Computed values

Task: estimate the DFT-r2SCAN result for rhombohedral Zr$_{6}$Ti$_{7}$B$_{16}$ (R$\bar{3}$m, #166).
Answer: E$_{f}$ -0.89 eV/atom

Q: What does r²SCAN+rVV10 give for hexagonal CsTlO$_{2}$ (P6$_{3}$/mmc, #194)?
A: The mass density is 8.54 g/cm³, the decomposition energy ΔE$_{d}$ (compound minus competing phases) is -17 meV per atom and the atomization energy per atom is 3.35 eV/atom.